First-principles data

Task: estimate the LAK on r2SCAN geometries result for a Ga atom (neighbours O at 1.89, 1.93, 1.94 and 2.05 Å; H at 1.63 Å; nearest metal Zn at 3.18 Å; 1.63 Å from the defect) at an O vacancy holding one H (charge -1; as H on metal; the missing O was bonded to 2 In and 2 Ga; nearest metals Ga at 1.8 Å, Ga at 2.2 Å, In at 2.3 Å, In at 2.3 Å and Ga at 3.4 Å) in amorphous In-Ga-Zn-O (In:Ga:Zn = 4:1:1) (remark: such values missed their lab check; a learned potential made the glass; the structure isn't a minimum in HSE06; it may ionize in a larger cell; metals trap two of the electrons, and in HSE06 such forms are almost never as stable as charge +1).
Answer: quadrupole coupling C_Q of ⁷¹Ga 8.4 MHz and field-gradient asymmetry η 0.61

Q: What does rev-vdW-DF2//r2SCAN+rVV10 give for Ta(NtBu)(NEt2)3 adsorbed on Si(100)-(2×1), with one Cl on each dimer atom (molecular adsorbate, areal density 0.42 nm⁻²) (remark: not checked against measurements; the gap nearly closes, so it's sensitive to the cell and method)?
A: The adsorption energy (negative if bound) is -0.65 eV.

Q: What does HISS give for interstitial H near the interface of SiO2 on Si(001) (model 2) (0.1 Å into the Si from interface 2, bonded to 2 Si at charge +1, bonded to 1 Si at charge -1, Fermi level at the VBM of Si, against H2 molecules) (remark: one site in one model; not checked against measurements)?
A: The formation energy (charge 0) is 0.86 eV.

Task: estimate the rev-vdW-DF2 result for SiHCl2 adsorbed on Ni-terminated δ-Ni2Si(100) (axes b < a < c) (remark: this method missed its lab check).
Answer: formation energy (against HCl(g), SiH4(g) and H2(g)) -3.38 eV

Q: What does rev-vdW-DF2//r2SCAN+rVV10 give for the ligand transfer F* + Si(CH3)4 → CH3* + SiF(CH3)3, which hands CH3 to a top Al atom (originally bonded to 2 O and 2 F) on non-crystalline Al$_2$O$_3$ with 7.2 F atoms per square nanometre (1.11 nm² supercell) (remark: r2SCAN+rVV10 missed its lab check on barriers; a higher saddle may lie on the way; one patch of a glass that a learned potential made; the surface is metastable, as it has a lower form)?
A: The activation barrier (from the adsorbed state) is 1.31 eV, the transition-state energy (relative to the separated reactants) is 0.90 eV, the reverse barrier (from the adsorbed products) is 0.98 eV and the overall barrier (largest rise from any state to a later one, desorption included) is 1.31 eV.

Task: estimate the r2SCAN+rVV10 result for HfCp2Me2 adsorbed on β-Si3N4(0001) with 6.0 NH2 and 6.0 NH per nm² (coverage 0.67 per nm², intact).
Answer: net Bader charge on the adsorbate -0.01 e and vacuum level shift on adsorption 0.22 eV

Task: estimate the r2SCAN with semicore states result for an O atom (bonded to 3 In at 2.05 to 2.12 Å) in amorphous InGaZnO4 of low density (5.24 g/cm³) (defect-free, quenched sample 5) (remark: such values missed their lab check; a learned potential made the glass).
Answer: quadrupole coupling C_Q of ¹⁷O 2.70 MHz

Task: estimate the ωB97M-V/SMD//B3LYP-D4 result for the intermediate in the aqueous cleavage of the Si-O bond of Si(OH)3-OAl(OH)3⁻ (a cluster model of a silicate of Al) by water (3 further explicit waters, in pure water, associative path; at this point: adduct).
Answer: Si-O Wiberg bond order (bond to the leaving group) 0.40, intrinsic atomic orbital charge on the central Si 1.87 e and intrinsic atomic orbital charge on the leaving O -0.88 e

Q: What does ωB97M-V//ωB97X-D3(BJ) give for gaseous Ni(CO)3(NMe3) (name: tricarbonyl(trimethylamine)nickel) (remark: not checked against measurements)?
A: The adiabatic electron affinity (the anion is in loosely held pieces) is 0.38 eV and the anion vertical detachment energy (the anion is in loosely held pieces) is 1.15 eV.

Q: What does RPBE on r2SCAN+rVV10 geometries give for one Pd atom adsorbed on free-standing monolayer graphene with a pentagon-heptagon grain boundary of tilt angle 21.8° (remark: not checked against measurements; assumes that the spin changes freely)?
A: The barrier to pass through the sheet from where it lands is 6.21 eV.

Q: What does rev-vdW-DF2 give for gaseous SnCl2 (from the crystal with space group Pnma, 4 formula units per primitive cell)?
A: The dipole moment is 3.26 D and the lowest harmonic wavenumber is 112 cm-1.

Task: estimate the harmonic transition-state theory on optB88-vdW//rev-vdW-DF2 result for CH$_3$CH$_2$CH$_2$CH$_2$* dissociation to CH$_3$CH$_2$CH$_2$CH* + H* on the NiSi(111) surface exposing both Ni and Si (remark: the same calculation in rev-vdW-DF2 missed its lab check on barriers; the barrier may be too low, as DFT didn't follow the whole path).
Answer: log10 of the forward rate constant in s⁻¹ (200 °C) -1.4, log10 of the forward rate constant in s⁻¹ (300 °C) 1.1, log10 of the forward rate constant in s⁻¹ (400 °C) 2.9 and log10 of the backward rate constant in s⁻¹ (300 °C, per site at unit coverages) 1.9

Q: What does r2SCAN+rVV10 give for wurtzite Ga0.75Sc0.25N with Y on 2.08% of the cation sites (stress-free, one quasi-random Ga35Sc12YN48 cell) (remark: not checked against measurements)?
A: The electromechanical coupling kt² is 8.0 %.

Task: estimate the r2SCAN-D4//ωB97X-D3(BJ) result for the gas-phase ion-pair formation e⁻ + WF6(NHMe2) → WF6⁻ + HNMe2⁺ + e⁻ (remark: not checked against measurements).
Answer: thermochemical threshold energy at 0 K 5.95 eV

Q: What does RPBE on r2SCAN geometries give for Li interstitial in a-Ru$_{50}$Ta$_{50}$ (largest-void insertion with ionic relaxation, mean of the per-site values) (remark: the same calculation in r2SCAN missed its lab check; a learned potential made the glass; some hops end in hardly any well; single hops understate the barrier to diffusion)?
A: The barrier of the easiest single hop is 0.78 eV.

Task: estimate the BEEF-vdW on rescaled rev-vdW-DF2 geometries result for Pt in place of one Mo atom 2.5 Å below the Mo(111) surface (remark: the same calculation in rev-vdW-DF2 missed its lab check on pure metals).
Answer: substitution energy (Pt taken from solid Pt, Mo returned to solid Mo) 0.58 eV and segregation energy (from the like site 5.2 Å deep, negative if this site is favored) 0.01 eV

Q: What does B2GP-PLYP-D3(BJ)//ωB97X-D3(BJ) give for the gas-phase dissociative ionization e⁻ + Ga(SH)3 → Ga(SH)2 + SH⁺ + 2 e⁻ (remark: not checked against measurements)?
A: The thermochemical threshold energy at 0 K is 13.73 eV.

Q: What does optB88-vdW//rev-vdW-DF2 give for CHNH$_2$* → CHNH* + H* on W(110) (remark: the same calculation in rev-vdW-DF2 missed its lab check)?
A: The activation barrier from the adsorbed reactant is 0.77 eV.

Task: estimate the HSE06 result for interstitial H next to interstitial H in monoclinic ZrO2 (space group P21/c) (charge -1, spin 1/2, about C1 symmetry, nucleus: Zr with 7 O at 2.08 to 2.26 Å, 3.24 Å from the atom with the most spin) (remark: this charge is never the stable one).
Answer: net spin on the atom (in its Voronoi cell) 0.133 electrons, net s spin on the atom (in its PAW sphere) 0.008 electrons, net p spin on the atom (in its PAW sphere) 0.001 electrons, net d spin on the atom (in its PAW sphere) 0.092 electrons and net f spin on the atom (in its PAW sphere) 0.001 electrons

Task: estimate the RPBE//rev-vdW-DF2 result for B6P (space group R-3m) (remark: not checked against measurements).
Answer: formation energy (from α-boron and black phosphorus) -0.30 eV/atom

Q: What does r2SCAN give for an In atom (bonded to 5 O; 3.52 Å from the defect) at an O vacancy holding two H (charge +2; as one H on metal and a hydroxyl; the missing O was bonded to 4 In; nearest metals In at 2.0 Å, In at 2.2 Å, In at 2.3 Å, In at 2.5 Å and Ga at 3.5 Å) in amorphous In-Ga-Zn-O (In:Ga:Zn = 3:1:2) (remark: not checked against measurements; a learned potential made the glass; includes a lasting rearrangement of the glass; without the cell's charged background, about 0.2 eV higher per unit of positive charge; with the core hole its sign may differ)?
A: The initial-state In 1s binding-energy shift (relative to its element's mean in the defect-free film) is 0.10 eV and the initial-state In 1s binding-energy shift (relative to the same atom without the defect) is 0.38 eV.

Q: What does PBEsol ΔSCF on r2SCAN+rVV10 geometries give for a surface Al atom (bonded to 6 Al, and to F of the adsorbate; 0.4 Å above the adsorbate-free surface's top heavy atom) beside adsorbed atomic F on adsorbate-free Al (111) facet (coverage = 0.91/nm2) (remark: its lab check passed, but had no case like this)?
A: The core-level Al 2p3/2 binding energy (from the Fermi level, calibrated to one measured line) is 72.94 eV and the core-level Al 2p3/2 binding-energy shift (relative to the substrate's own line) is 0.30 eV.

Q: What does transition-state theory on r2SCAN+rVV10 with RPBE's prefactor give for an isolated Mo adatom on strained Co(0001) (in-plane ε$_{xx}$ = ε$_{yy}$ = −1.5%) (remark: not checked against measurements)?
A: The rate per path of hopping in the easiest direction (25 °C) is 1.2e+09 s⁻¹, the rate per path of hopping in the easiest direction (100 °C) is 5.7e+09 s⁻¹, the rate per path of hopping in the easiest direction (250 °C) is 3.5e+10 s⁻¹ and the rate per path of hopping in the easiest direction (400 °C) is 9.4e+10 s⁻¹.

Q: What does PBE0-D3(BJ)//ωB97X-D3(BJ) give for the gas-phase dissociative ionization e⁻ + HNC → NH + C⁺ + 2 e⁻ (parent molecule: hydrogen isocyanide)?
A: The thermochemical threshold energy at 0 K is 20.48 eV.

Task: estimate the r2SCAN+rVV10//rev-vdW-DF2 result for the reaction CCC(CH3)CO* → CCC(CH2)CO* + H* on Ru(10-15) (remark: not checked against measurements).
Answer: reaction energy (each species adsorbed separately) -0.09 eV

Q: What does scalar-relativistic r2SCAN give for a single gas-phase pair of neutral H and Se atoms (different orbitals for different spins, lowest state found)?
A: The expectation value of S² (1.2 Å apart) is 0.75.

Task: estimate the ωB97M-V/SMD//B3LYP-D4 with no outer waters result for the reaction [PbF(H$_2$O)$_3$]⁺ + F⁻ ⇌ [PbF$_2$(H$_2$O)] + 2 H$_2$O in aqueous solution (remark: this method missed its lab check; the method's mean absolute error on like measurements is 8.1 log units).
Answer: log10 of the binding constant at 25 °C 14.5 and standard Gibbs energy of reaction at 25 °C -82.9 kJ/mol

Task: estimate the HSE06 result for substitutional Co on the Pb site in tetragonal lead titanate (remark: less sure for a partly filled d or f shell; the host's gap is unsure; this method missed its lab check).
Answer: transition level above valence band (+1/0) 0.92 eV, transition level below conduction band (+1/0) 2.22 eV, transition level above valence band (0/-1) 2.91 eV and transition level below conduction band (0/-1) 0.24 eV

Q: What does G0W0@r2SCAN + r2SCAN relaxation energies give for Ge on La's site in hexagonal La2O3 (space group P-3m1) (remark: r2SCAN misplaces the host's 4f levels; the host's gap may be too narrow; not converged with the cell's size; not checked against measurements)?
A: The transition level above valence band (+1/-1) is 3.43 eV.

Q: What does PW6B95-D3(BJ)//ωB97X-D3(BJ) give for gaseous Cu(NH2)2Cl (remark: spin-contaminated)?
A: The energy of the triplet relative to the singlet is 11.9 kJ/mol.

Task: estimate the B3LYP-D4/C-PCM with no outer waters result for [Pd(C$_3$H$_4$N$_2$)(OH)(H$_2$O)$_2$]⁺ in aqueous solution (square planar, singlet, ligand bound by 1 ring N, protonated at ring N; ligand, in any protonation state: pyrazole).
Answer: highest harmonic wavenumber 3795 cm-1

Task: estimate the HSE06 at r2SCAN's lattice result for substitutional Cl on the C site next to H at an interstitial site in 4H-silicon carbide (space group P6$_3$mc, #186) (4H polytype, charge -1, C1 but nearly Cs symmetry, local vibrational mode: the 3rd highest of 3).
Answer: harmonic wavenumber 1428 cm-1